{"formula": "La2Ir4CuAs3 (lanthanum iridium copper arsenide)", "sg": "P-4m2", "case": "neutral V_As (4-fold site), 40 atoms per supercell, pure elements as reference", "xc": "DFT-HSE06", "remark": "doubtful: it includes the strain energy of another functional's geometry", "ΔEf [eV]": 3.90}
{"formula": "Pb2Sn2HgS5 (lead tin mercury sulfide)", "sg": "Cm", "case": "(010) surface plane, 6.2 Å thin film", "xc": "DFT-HSE06", "calculated band gap [eV]": 1.25}